{"compound": "AlN", "system": "aluminum antisite on the nitrogen site, net spin 3 μB at charge +1 and 2 μB at charge 0", "method": "r²SCAN", "remark": "this method missed its lab check", "transition level ε(+/0) measured from the VBM [eV]": 2.99, "transition level ε(+/0) measured down from the CBM [eV]": 1.92}
{"compound": "CuAu-type In₀.₅Ga₀.₅As", "system": "sulfur-on-arsenic substitution neighboring the gallium vacancy, In and Ga in alternate (001) planes (the real alloy is mostly random), charge -2, atom: S with 1 Ga at 2.35 Å and 2 In at 2.56 Å, part of the defect", "method": "PBEsol ΔSCF on r²SCAN geometries", "remark": "such values missed their lab check, which had only other elements; one k-point can split like atoms by about 0.3 eV", "S 2p core-level shift with respect to S_As in the +1 charge state [eV]": -1.09}
{"compound": "a-Si₂N₂O terminated by NH₂ (1.7 nm⁻²), OH (3.4 nm⁻²) and NH (3.4 nm⁻²)", "system": "F atom (bonded to W; one of 6 alike) of intact adsorbed WF6, coverage 0.85 per nm²", "method": "PBEsol ΔSCF on r²SCAN+rVV10 geometries", "remark": "not checked against measurements; one small patch, and a learned potential made the glass; the surface is metastable, as it has a lower form; a bond of the surface opens; less sure, as electrons probably drifted into a level that the hole pulls down", "EB(F 1s) − EB(F 1s, F bonded to W in WF₆ gas) [eV]": -3.84}
{"compound": "4H-SiC", "space_group": "P6₃mc", "system": "sulfur-on-carbon substitution neighboring a vanadium-on-silicon substitution, 4H polytype, charge +1, spin 1, on the quasi-cubic site of C and the quasi-cubic site of Si, about C3v symmetry, nucleus: C with 4 Si at 1.87 to 1.89 Å, 4.05 Å from the atom with the most spin, mean of 6 alike", "method": "PBEsol on HSE06 geometries", "isotropic ¹³C hyperfine coupling constant [MHz]": 4.29, "¹³C anisotropic hyperfine parameter b (A∥ = a + 2b) [MHz]": 0.54, "spin-up minus spin-down electron count in the atom's Voronoi cell [electrons]": 0.008}
{"compound": "amorphous In-Zn oxide (In:Zn = 1:5)", "system": "Zn atom (with a share of the trapped electrons; neighbours O at 2.01, 2.01 and 2.04 Å; nearest metal Zn at 2.60 Å; 1.99 Å from the defect) at an O vacancy (charge 0; the missing O was bonded to 1 In and 3 Zn; nearest metals Zn at 1.7 Å, Zn at 1.9 Å, Zn at 2.0 Å, In at 2.6 Å and Zn at 3.1 Å)", "method": "r²SCAN ΔSCF", "remark": "not checked against measurements; a learned potential made the glass; it may ionize in a larger cell", "Zn 2p core-level binding energy shift relative to the Zn average in the defect-free film [eV]": -0.46}
{"compound": "interfacial N dangling bond backed by two Ga and one Al, with H added, in Si₃N₄ on the polar faces of Al₀.₂₅Ga₀.₇₅N", "system": "1.0 Å into the Al0.25Ga0.75N from interface 2, the N face, (000-1), of Al0.25Ga0.75N against Si3N4", "method": "HISS", "remark": "one site in one model; the defect moves or rebonds away from this site; a lower structure may be missing; a form with H as a separate proton is probably lower; not checked against measurements", "hydrogen binding energy referenced to the free atom (Fermi energy at the Al₀.₂₅Ga₀.₇₅N valence-band maximum, positive if favourable) [eV]": 2.01}
{"compound": "(CH3)2NNH2 adsorbed on Ir(111) precovered with 7.8 NH per nm²", "system": "1.03 nm² cell", "method": "r²SCAN+rVV10//rev-vdW-DF2", "remark": "the same calculation in rev-vdW-DF2 missed its lab check on clean surfaces; the layer has a lower arrangement that the search missed", "binding energy to the surface (negative if bound) [eV]": -0.86}
{"compound": "Si₃₂P₄O₇₄ model of phosphosilicate glass with one phosphorus atom per eight silicon atoms", "system": "reaction P-O + H2S → P-SH + H-O of one molecule with one P-O bond, at one 1.58 Å bond picked as typical, with the attacked P bonded to 4 O, and the leaving O to 2 P at an angle of 132° to the bond", "method": "rev-vdW-DF2 on r²SCAN+rVV10 geometries", "remark": "the same calculation in r2SCAN+rVV10 missed its lab check on reaction energies; the glass is a bond-switching model", "energy of reaction from the separated gas molecule and glass, negative when energetically favored [eV]": 1.26}
{"compound": "Ga₂O₃ in the amorphous phase", "system": "O atom (bonded to 3 Ga; to 2 Ga without the defect; 2.75 Å from the defect) at interstitial H (charge -1; as H on metal; nearest metals Ga at 1.5 Å, Ga at 2.6 Å, Ga at 3.4 Å, Ga at 3.4 Å and Ga at 3.5 Å)", "method": "r²SCAN", "remark": "not checked against measurements; a learned potential made the glass; usually not the lowest form at this charge; without the cell's charged background, about 0.2 eV higher per unit of positive charge; with the core hole its sign may differ", "O 1s binding energy shift in the initial-state approximation, relative to the O mean in the pristine film [eV]": -0.91, "initial-state contribution to the O 1s binding energy shift, referenced to the same atom with no defect present [eV]": 0.18}
{"compound": "bare, unpassivated (101) surface of the anatase polymorph of TiO₂", "system": "surface Ti atom (bonded to 5 O, and to Cl of the adsorbate; 0.8 Å below the adsorbate-free surface's top heavy atom) beside intact adsorbed HCl, coverage 0.86 per nm²", "method": "r²SCAN ΔSCF on r²SCAN+rVV10 geometries", "remark": "its lab check passed, but had no case like this; less sure for a transition metal in a compound", "ΔEB(Ti 2p3/2) relative to the substrate line [eV]": -0.04, "initial-state term of ΔEB(Ti 2p3/2) relative to the substrate line [eV]": -0.25, "screening component of the substrate-referenced titanium 2p3/2 binding-energy shift [eV]": 0.21}
{"compound": "monoclinic HfO₂", "space_group": "P2₁/c", "system": "barium-on-hafnium substitution neighboring a tantalum-on-hafnium substitution, charge -1, atom: Ta with 7 O at 1.90 to 2.27 Å, part of the defect", "method": "r²SCAN", "net Bader charge on Ta in the ground state [e]": 2.90}
{"compound": "GaN", "system": "lithium-on-gallium substitution neighboring a silicon-on-gallium substitution, charge 0, spin 1/2, about Cs symmetry, nucleus: Ga with 4 N at 1.95 Å, 4.37 Å from the atom with the most spin, mean of 2 alike", "method": "DD-PBE0 on HSE06 geometries", "e²qQ/h for ⁶⁹Ga [MHz]": 2.03, "spin-up minus spin-down electron count in the atom's Voronoi cell [electrons]": 0.001}